Simulation summary

At the r²SCAN level, Al1 C1 N1 W1 (space group P6₃mc) shows a shear modulus of 240 GPa and a tensile modulus of 577 GPa.
According to r2SCAN+rVV10, CuSn(OH)6 (space group P-1) (remark: the magnetic order is undecided) has a magnetic moment of 0.00 μB per atom.